Task: estimate the HISS result for a Si dangling bond (backed by three Si, a centre of the Pb family) near the interface of SiO<sub>2</sub> on (110) silicon (1.0 Å into the Si from interface 1, Fermi level at the VBM of Si, against H<sub>2</sub> molecules) (remark: one site in one model; not checked against measurements).
Answer: formation energy relative to the H-passivated site (q = +1) 1.08 eV, formation energy relative to the H-passivated site (q = 0) 1.24 eV and formation energy relative to the H-passivated site (q = -1) 2.50 eV